compound  symmetry  method  ΔE_mix vs. I-42d CuAlS2 and I-42d CuGaS2 [meV per atom]
GaAlCu2S4  I-4  rev-vdW-DF2  1.452